DFT results

According to r²SCAN, a free-standing 0.83 nm diameter [100] nanowire of Nb3Al in Pm-3n (16 atoms per repeat, as Al4Nb12) (remark: magnetic here, unlike the bulk, perhaps spuriously) has a mean change in bond length after relaxation, relative to the as-cut structure of -3.3 % and a largest center-to-center distance between atoms across the nanowire of 6.6 Å.